Calculations on a free-standing 2D crystal of Mo3Se5S with PBE (remark: doubtful: the cell and its end members may not have kept one structure) yield an E_mix (reference: MoS2 and MoSe2 sheets of the same type) of 0.154 meV per atom.

Calculations on a free-standing 2D crystal of molybdenum sulfide selenide (MoSeS) with HSE06 (remark: doubtful: it includes the strain energy of another functional's geometry) yield an E_mix (reference: MoS2 and MoSe2 sheets of the same type) of -1.462 meV per atom.

Calculations on a free-standing 2D crystal of ordered MoSe1.5S0.5 with GFN1-xTB (tight binding) (remark: doubtful: the cell and its end members may not have kept one structure) yield an E_mix (reference: MoS2 and MoSe2 sheets of the same type) of -1.777 meV per atom.